r²SCAN gives the (110) face of orthorhombic AlGe2AsO8 (space group Immm) a surface energy of 1.15 J/m2.
r²SCAN predicts that the (001) face of monoclinic AlSi2ON3 (space group P21/m) has an ionization energy of 6.18 eV.
r²SCAN gives the (103) surface of SrAg2Si2 (space group I4/mmm) a surface energy of 1.01 J/m2.
r²SCAN gives tetragonal Ti3N3F (space group P4/mmm) a formation energy of -2.21 eV/atom.
Boltzmann equation in r2SCAN+rVV10 predicts that rhombohedral NiSnO3 (space group R-3) (temperature: 300) (remark: without scattering by spins) has a mean lattice thermal conductivity in r2SCAN with dispersion forces at 300 K of 14.6 W/(m K), a lattice thermal conductivity in its worst direction at 300 K by the Boltzmann equation in r2SCAN of 14.15 W/(m K) and a ratio of the best direction's lattice thermal conductivity to the worst's at 300 K by the Boltzmann equation in r2SCAN of 1.10.
r2SCAN+rVV10 gives the (001) face of tetragonal Ni2AlTe (space group P4/nmm) a work function of 4.70 eV.
Eliashberg theory (on r2SCAN's linear response, with PBEsol's spin-orbit correction) gives orthorhombic TaNbTe6 (space group Amm2) (spin-orbit: if heavy) a coherence length without defects in r2SCAN, with any correction for spin-orbit coupling of 502 nm and a product of λ and the phonons' mean square energy of 94 meV².
r2SCAN+rVV10 predicts that rhombohedral AlSi2P (space group R3m) (temperature: 300, grain: 20) has a lattice thermal conductivity along c at 300 K by the Boltzmann equation in r2SCAN of 79.01 W/(m K).
PBE0 gives cubic Sr2TiGeO6 (space group Fm-3m) a static dielectric constant of 37.6.
r2SCAN+rVV10 gives orthorhombic GaSb (space group Pbcm) a width of the hyperbolic range of photon energy of 0.00 eV, a chroma C* of 1, a lightness L* of 83, a redness a* of 0.00, a yellowness b* of -1 and a least plasma energy over polarisations of 0.97 eV.
r²SCAN predicts that tetragonal V5SiC2 (space group I4/mcm) has a density of 6.01 g/cm³, an energy above competing phases of 16 meV/atom, a cohesive energy of 6.02 eV/atom and a states at Fermi level of 0.39 per eV per atom.
evGW0 predicts that monoclinic (S4)(S6)(As4O6)2 (space group Cm) has a calculated band gap of 2.82 eV.